compound  space group  theory  remark  transverse speed of sound in a polycrystal [km/s]  elastic Debye temperature [K]
La2YAg6Al6  Fmmm, #69  PET-OMat-S (machine-learned potential)  -  1.842  223.2
ZnAl2O4  Cmcm, #63  DFT (PBEsol)  -  3.891  632.8
Sc6HfZr  Pmm2, #25  MACE-MPA-0 (machine-learned potential)  -  2.975  342.3
B4PAsBiSb  Pm  PET-OMAD-S (machine-learned potential)  -  3.392  447.8
Ba2Al3GaSe8  Pm, #6  PET-MAD-S 1.6 (machine-learned potential)  -  2.051  220.1
Mg4ZrTiO8  P-1, #2  MACE-MPA-0 (machine-learned potential)  -  4.273  607.6
Nb4Rh4As3P  Pm  DFT (r2SCAN)  -  2.839  383.9
FeCuPd8Pt  Cm  EAM (force field)  -  2.117  293.1
PdRh3Ni  Cm, #8  SevenNet-l3i5 (machine-learned potential)  -  2.635  366.3
Ni6AgBi  P4/mmm, #123  DFT (r2SCAN)  -  2.363  336.6
CrMoRu6  P-6m2, #187  SevenNet-l3i5 (machine-learned potential)  -  2.671  372.5
HfTi3Ni4Si4  P-43m, #215  MACE-MPA-0 (machine-learned potential)  -  3.448  466.0
Co2PdPtNi8  C2/m, #12  SevenNet-0 (machine-learned potential)  -  2.511  371.9
Co8Fe4Si3Ge  P4/mmm, #123  PET-OMat-S (machine-learned potential)  doubtful: it relaxed to a cell whose proportions differ from the given one's by over 8%  2.930  437.7
Sc3VO6  R3, #146  PET-OMat-S (machine-learned potential)  -  4.251  625.4
Fr2NiH3F  Fmm2, #42  PET-MAD-S 1.6 (machine-learned potential)  -  0.855  98.01
WTe3O12  R-3, #148  MACE-MPA-0 (machine-learned potential)  -  3.804  536.4
MnAg3Se4  I-42m  DFT (PBEsol)  -  1.027  121.1
Li3CeBiAs  C2/m, #12  PET-OMat-S (machine-learned potential)  -  2.349  278.3
Cu4SiGeTe6  Cm, #8  PET-MAD-S 1.6 (machine-learned potential)  -  1.990  222.4
Zr4Pt2NiPd  Pm  DFT (r2SCAN)  -  2.007  255.0
Ti8Al3Ga3  C2/m, #12  SevenNet-0 (machine-learned potential)  -  2.900  380.8
AgPtCuAl5  Cmcm, #63  EAM (force field)  -  2.534  338.2
Cd3AlGa2Bi3Te3  Cm, #8  DFT (PBEsol)  -  1.685  175.0
Pt4Se3S  Pm-3m  DFT (PBEsol)  -  1.636  213.7
Ba2Sr2Se3Te  Pmmm, #47  MACE-MPA-0 (machine-learned potential)  -  2.246  224.1
HgZn2S3  P2_1, #4  DFT (PBEsol)  doubtful: it relaxed to a cell whose proportions differ from the given one's by over 8%  2.156  260.9
BaSrY2O5  Cm, #8  DFT (PBEsol)  -  2.918  382.4
Sr8SiGe3O16  P1, #1  SevenNet-0+D3(BJ) (machine-learned potential)  -  2.910  393.6
Hf2ZrTiGe4O16  Pmm2  SevenNet-0 (machine-learned potential)  -  3.767  561.1
Ti2HfIr2CoAlGa  I2_12_12_1, #24  PET-OMat-S (machine-learned potential)  doubtful: it relaxed to a cell whose proportions differ from the given one's by over 8%  1.955  265.1
BeCd3SeTe3  Cm, #8  HISS  -  1.846  198.7